Cs2TiAs2O6 (R-3m)
functional: HSE
magnetization M: 0.00 μ_B/atom

LiBaP (P-6m2)
functional: r²SCAN+rVV10
theoretical density: 3.86 g/cm3
ΔE vs. competing phases: 39 meV per atom
cohesion energy: 3.54 eV per atom